Calculated properties

crystal, space group, system, theory, remark, result
amorphous In-Ga-Zn-O (In:Ga:Zn = 3:2:1), -, "O atom (bonded to 1 In, 1 Ga and 1 Zn; 3.45 Å from the defect) at an O vacancy holding two H (charge +2; as one H on metal and a hydroxyl; the missing O was bonded to 2 In and 2 Ga; nearest metals Ga at 1.7 Å, In at 2.3 Å, In at 2.4 Å, Ga at 2.6 Å and In at 3.5 Å)", r2SCAN meta-GGA, such values missed their lab check; a learned potential made the glass, oxygen-17 quadrupolar coupling C_Q 4.58 MHz; asymmetry parameter η of the electric field gradient tensor 0.89
solid Ti(C4H12AsClN2)(NMe2)Cl3 (C4H12AsClN2 has SMILES CN(C)[As](Cl)N(C)C), -, "crystal of discrete molecules packed in P21/c, 4 f.u. in the primitive cell", rev-vdW-DF2, "this method missed its lab check on differences between like compounds; probably too high, as the crystal has no thermal expansion or disorder", molar entropy of sublimation at T = 298 K and p = 1 bar 223 J/(mol K)
AgLaP₂Se₆ monolayer with the CuInP₂S₆ prototype structure, -, "uniform P reversal, clamped lattice", HSE06 on r2SCAN+rVV10 geometries, not checked against measurements; not at this method's own saddle, barrier to ferroelectric switching 137.93 meV per 10-atom cell
zinc-blende ZnS, -, "Cl_S–Na_Zn pair, charge 0, atom: Na with 1 Cl at 2.55 Å and 3 S at 2.56 Å, part of the defect", PBEsol ΔSCF on r2SCAN geometries, "such values missed their lab check, which had only other elements", Na 1s XPS chemical shift vs. Na on the Zn site (q = -1) 0.88 eV
antiferrodistortive SrTiO₃, -, "Tc_Ti center, charge -1, spin 1, about C2h symmetry, nucleus: Tc with 6 O at 1.98 to 2.02 Å, part of the defect and with the most spin", PBEsol on HSE06 geometries, not checked against measurements; some of the distortion may be the host's own, e²qQ/h of ⁹⁹Tc -15.3 MHz
reaction of Ti(OH)₃Br with H₂O to form Ti(OH)₄ and HBr in the gas phase, -, -, ωB97X-D3(BJ), -, 298 K reaction entropy at 1 bar -4.5 J/(mol K); zero-point energy correction to the reaction enthalpy -8.9 kJ/mol
hafnon (HfSiO₄), -, "Al_Si–F_O pair, charge +1, spin 1/2, about C1 symmetry, nucleus: O with 1 Al at 1.79 Å and 2 Hf at 2.20 to 2.36 Å, with the most spin", HSE06 hybrid DFT, -, principal component of A(¹⁷O) with the smallest absolute value 75.5 MHz; ¹⁷O A-tensor eigenvalue of intermediate magnitude 77.5 MHz; principal component of A(¹⁷O) with the largest absolute value -295 MHz; core contribution to the ¹⁷O Fermi contact term 104 MHz
monoclinic HfO₂, "P2₁/c, monoclinic", "Ba_Hf–W_Hf pair, spin-1/2 center with charge -1 and roughly C1 symmetry", r2SCAN on HSE06 geometries, -, summed spin population Σρ(Ba) 0.00 electrons; summed spin population Σρ(Hf) 0.04 electrons; summed spin population Σρ(O) 0.21 electrons; summed spin population Σρ(W) 0.75 electrons